{"compound": "a 5-atom Al cluster on bare C54-TiSi2(001)", "system": "unreacted with the surface", "method": "RPBE", "remark": "the same calculation in r2SCAN+rVV10 missed its lab check; the thin slab distorts; the surface is metastable, as it has a lower form", "energy difference between heaped or upright and flat-lying structures (former minus latter) [eV]": 1.05}
{"compound": "HCl(ads) → Cl(ads) + H(ads) on Al3Ti(110) (Al termination) with 11.4 Cl nm⁻² preadsorbed", "system": "in-plane cell area 1.4 nm²", "method": "RPBE//rev-vdW-DF2", "remark": "not checked against measurements; the surface itself rearranges; the layer rearranges into a lower form than its reference; an adsorbed state may be short-lived; the layer has a lower arrangement that the search missed; may include a further rebuilding of the surface", "surface reaction energy ΔE, each adsorbate in its own cell [eV]": -0.17}
{"compound": "bare Cu(111)", "system": "C atom (in C4H10AlO; bonded to 3 H and C; one of 2 alike) of the adsorbed product of the step AlMe2(OiPr) → AlMe(OiPr)* + Me*, coverage 1.14 per nm²", "method": "PBEsol ΔSCF on r2SCAN+rVV10 geometries", "remark": "not checked against measurements; the product may have lower forms", "core-level C 1s binding-energy shift (relative to C bonded to 3 H and C in gaseous AlMe2(OiPr), after adding the adsorbate-free surface's work function) [eV]": -0.79}
{"compound": "clean Si(001)-2×1", "system": "band of the Si-H stretch of SiH3 bonded to C (the lower in wavenumber of 2 such; 2 modes per cell) at the reacting site after the step SiH4(g) → SiH3* + H* (at the two atoms of one dimer (bare Si and bare C)), 2.4 nm² cell", "method": "PBEsol", "remark": "another conformer than in r2SCAN+rVV10; the product may have lower forms", "mean harmonic wavenumber weighted by IR intensity [1/cm]": 2122}